Cu2MgGeSe4 (Pmn21); DFT (r2SCAN); ρ_calc 4.96 g/cm^3; E_hull (compound itself excluded from the hull) 20 meV/atom; cohesive energy 3.52 eV/atom
Sc4NiGe8 (Pmm2, orthorhombic); DFT (r2SCAN); ρ_calc 5.89 g/cm^3; E_hull (compound itself excluded from the hull) 36 meV/atom; cohesive energy 4.56 eV/atom; total density of states (TDOS) at EF 0.28 per eV per atom
Bi2TeS5 (Pmmn, orthorhombic); r2SCAN+rVV10; ρ_calc 5.39 g/cm^3; E_hull (compound itself excluded from the hull) 87 meV/atom; cohesive energy 3.07 eV/atom
CaTi4N6 (C2/m); DFT (r2SCAN); ρ_calc 4.33 g/cm^3; E_hull (compound itself excluded from the hull) 159 meV/atom; cohesive energy 6.03 eV/atom
HoBiTe3 (R3m, rhombohedral); r2SCAN+rVV10; ρ_calc 7.35 g/cm^3; E_hull (compound itself excluded from the hull) 24 meV/atom
La3Ni3Si7 (Amm2, orthorhombic); DFT (r2SCAN); ρ_calc 5.75 g/cm^3; E_hull (compound itself excluded from the hull) -3 meV/atom; cohesive energy 5.27 eV/atom; total density of states (TDOS) at EF 0.29 per eV per atom
MgZrN2 (I41/amd); DFT (r2SCAN); ρ_calc 5.21 g/cm^3; E_hull (compound itself excluded from the hull) -112 meV/atom; cohesive energy 5.85 eV/atom
CdIn2SnAs4 (I-4, tetragonal); r2SCAN+rVV10; ρ_calc 5.63 g/cm^3; cohesive energy 3.06 eV/atom; total density of states (TDOS) at EF 0.002 per eV per atom
BaBS3 (P21/c); r2SCAN+rVV10; ρ_calc 3.23 g/cm^3; E_hull (compound itself excluded from the hull) 32 meV/atom; cohesive energy 4.86 eV/atom
KAg2AsO4 (I-42m, tetragonal); r2SCAN+rVV10; ρ_calc 5.47 g/cm^3; E_hull (compound itself excluded from the hull) -15 meV/atom; cohesive energy 3.89 eV/atom
hexagonal RbMgF3 (P63/mmc, hexagonal); DFT (r2SCAN); ρ_calc 3.98 g/cm^3; E_hull (compound itself excluded from the hull) -12 meV/atom; cohesive energy 4.56 eV/atom
Ca2Nd2FeNb3O14 (P2/c, monoclinic); DFT (r2SCAN); ρ_calc 5.43 g/cm^3; E_hull (compound itself excluded from the hull) 29 meV/atom
Pd32N (Pm-3m), no spin; DFT (r2SCAN); ρ_calc 11.67 g/cm^3; cohesive energy 4.07 eV/atom; total density of states (TDOS) at EF 1.782 per eV per atom
Y12Ni6Ge (Im-3); DFT (r2SCAN); ρ_calc 5.48 g/cm^3; E_hull (compound itself excluded from the hull) 25 meV/atom; cohesive energy 4.63 eV/atom; total density of states (TDOS) at EF 0.89 per eV per atom
La24BiTi7O48 (Cm); hybrid DFT (HSE06); ρ_calc 5.97 g/cm^3; E_hull (compound itself excluded from the hull) 65 meV/atom
Li2W2O7 (P-1, triclinic); DFT (r2SCAN); ρ_calc 6.03 g/cm^3; E_hull (compound itself excluded from the hull) -3 meV/atom; cohesive energy 5.93 eV/atom